Simulation summary

HSE predicts that Ge2K2O6Zn [C2221, orthorhombic] has a computed E_g (direct) of 4.80 eV and a computed SOC-corrected band gap of 4.80 eV.
HSE gives B2Cs2Ga2O7 [P21/c, monoclinic] a computed E_g (direct) of 5.74 eV and a computed SOC-corrected band gap of 5.74 eV.